DFT results

Calculations on tungsten aluminum silicide (W2AlSi3) in P4mm with Eliashberg theory (on r2SCAN's linear response, with PBEsol's spin-orbit correction) yield a Sommerfeld constant from r2SCAN with any spin-orbit coupling correction included of 5.87 mJ/(mol K²), a r2SCAN superconducting critical temperature from the anisotropic Eliashberg equations with any spin–orbit coupling (SOC) correction applied of 0.0 K, a total EPC strength of 0.28, an isotropic Eliashberg T_c (r2SCAN, SOC-corrected where applicable) of 0.0 K, a product λ⟨ω²⟩ of EPC constant and mean square phonon frequency in r2SCAN, with any SOC correction of 275 meV² and a logarithmic average phonon frequency ω_log of 25.0 meV.
With r2SCAN with the coupling to phonons, we obtain for TiMoB in Cmcm a Sommerfeld constant from r2SCAN with any spin-orbit coupling correction included of 4.27 mJ/(mol K²).
With r2SCAN with the coupling to phonons, we obtain for intermetallic CaYCu3 in Cmcm a Sommerfeld constant from r2SCAN with any spin-orbit coupling correction included of 11.90 mJ/(mol K²).
With r2SCAN with the coupling to phonons, we obtain for intermetallic Ba2CuZn in P63/mmc a Sommerfeld constant from r2SCAN with any spin-orbit coupling correction included of 12.13 mJ/(mol K²).